DFT results

1T-SnSe2 (space group P-3m1), sheet, 4 layers / PBE+D3 (remark: doubtful: the cell may not be fully relaxed) / ionization potential 5.9 eV
tetragonal ordered Zn0.5Cd0.5Te (space group P-4m2) / B3LYP (remark: doubtful: it includes the strain energy of another functional's geometry) / ΔH_mix relative to CdTe (F-43m) and ZnTe (F-43m) 11.01 meV per atom
tetragonal ZrTi2N3 (space group I4/mmm), neutral Zr vacancy, 30-atom cell, from the pure elements / MACE-MPA-0 (machine-learned potential) / E_form 3.5 eV
orthorhombic W2Mo (space group Fmmm), (010)-oriented surface, 4.5 Å film / PBEsol / specific surface energy 3.3 J/m2